First-principles data

DFT (r2SCAN) predicts that the metal with the most spin at interstitial H (charge 0; with a neutral H atom or a hole on O) in amorphous In-Ga-Zn oxide (In:Ga:Zn = 2:1:2) (remark: a learned potential made the glass; the isotropic part lacks core polarization; such forms are almost never the stable ones; most sites ionize in HSE06) has an isotropic ⁶⁷Zn hyperfine coupling (mean over 6 sites where that is Zn) of -32.0 MHz, an isotropic ⁶⁷Zn hyperfine coupling (lowest of 6 sites where that is Zn) of -55.0 MHz, an isotropic ⁶⁷Zn hyperfine coupling (highest of 6 sites where that is Zn) of -8.0 MHz and a scatter (1σ) of the isotropic ⁶⁷Zn hyperfine coupling (over 6 sites where that is Zn) of 24 MHz.

r2SCAN+rVV10//rev-vdW-DF2 predicts that CH3C(O)CHCCHC* + O* → CH2C(O)CHCCHC* + OH* on Ru(0001) (remark: not checked against measurements) has a reaction energy (each species adsorbed separately) of 0.39 eV.

HSE06 on r2SCAN+rVV10 geometries gives polar orthorhombic (Pca21) ZrO2 with Ca on 3.12% of the cation sites and compensating vacancies on 1.56% of the O sites (clamped to the polar phase's (111) plane at +2% biaxial strain, in its own lowest orientation, one quasi-random Zr31CaO63 cell) (remark: not checked against measurements) an energy relative to the polar Pca21 film of 0.0 meV per formula unit.

HSE06 on r2SCAN+rVV10 geometries predicts that the noncentrosymmetric orthorhombic Pca2₁ polymorph of HfO2 (clamped to the polar phase's (001) plane at +2% biaxial strain, in its own lowest orientation) (remark: not checked against measurements) has a theoretical band gap of 6.11 eV.

r2SCAN-D4/SMD//B3LYP-D4 with no outer waters and a literature proton hydration energy gives the dissociation H4P2O7 ⇌ H3P2O7⁻ + H⁺ in water (ligand, in any protonation state: pyrophosphate) (remark: the same calculation in ωB97M-V/SMD missed its lab check; the method's mean absolute error on like measurements is 3.4 log units) a pKa at 25 °C of -2.0.

B3LYP-D4/C-PCM with no outer waters predicts that the monocation [Cu(NH3)(H2O)2]⁺ in water solution (distorted T-shaped, singlet) has a O-H bond length of the most positive H of 0.971 Å, a zero-point energy of 224.5 kJ/mol and a coordination number of Cu of 3.

rev-vdW-DF2 gives an ordered monolayer of the alkyne C8H6 (R-C≡CH → RCC* + ½ H2, R = phenyl) on bare W(110) (4.04 molecules per nm², 2 per cell) (remark: this kind of calculation missed its lab check; such changes were mostly too negative) a change in work function on coating of -1.05 eV.

r2SCAN+rVV10//rev-vdW-DF2 predicts that the reaction Al(CH3)3Cl* + RuCl(CO)3* → Ru(CH3)Cl(CO)3* + Al(CH3)2Cl* on Al-terminated RuAl(100) (remark: the same calculation in rev-vdW-DF2 missed its lab check; an adsorbate has partly split) has an activation barrier from the separately adsorbed reactants of 1.30 eV.

transition-state theory on r2SCAN+rVV10 gives (cyclopentadienyl)trimethoxohafnium adsorbed on non-crystalline TiO2 with 4.1 surface OH groups per square nanometer (1.46 nm² cell) (remark: not checked against measurements; one patch of a glass that a learned potential made) a Arrhenius activation energy of molecular desorption (250 °C) of 2.25 eV, a log10 of the prefactor of molecular desorption in s⁻¹ (250 °C) of 23.9, a log10 of the rate constant of molecular desorption in s⁻¹ (150 °C) of -2.9, a log10 of the rate constant of molecular desorption in s⁻¹ (250 °C) of 2.2, a log10 of the rate constant of molecular desorption in s⁻¹ (350 °C) of 5.7 and a log10 of the rate constant of molecular desorption in s⁻¹ (450 °C) of 8.2.

DFT (LDA) gives a parallel bilayer of ZrSe2 sliding from AbC AbC to AbC BcA stacking (sites lettered from the bottom, anions in capitals) (remark: not checked against measurements) a lattice constant (fixed at the lone layer's) of 3.709 Å.

r2SCAN+rVV10 gives wurtzite AlN with Lu on 33.3% of the cation sites ((0001) film at -3% biaxial strain, one quasi-random Al32Lu16N48 cell, single domain) (remark: not checked against measurements) an elastic constant C11 of 304 GPa, an elastic constant C12 of 155 GPa, an elastic constant C13 of 135 GPa, an elastic constant C33 of 294 GPa and an elastic constant C44 of 64 GPa.

harmonic transition-state theory on RPBE//rev-vdW-DF2 gives the step in which adsorbed MoO2Cl2 and adsorbed SiCl3 react to give adsorbed MoO2Cl and adsorbed SiCl4 on Si-terminated Mo3Si(110) a log10 of the forward rate constant in s⁻¹ (200 °C, per site at unit coverages) of 0.7, a log10 of the forward rate constant in s⁻¹ (300 °C, per site at unit coverages) of 2.8, a log10 of the forward rate constant in s⁻¹ (400 °C, per site at unit coverages) of 4.3 and a log10 of the backward rate constant in s⁻¹ (300 °C, per site at unit coverages) of 3.6.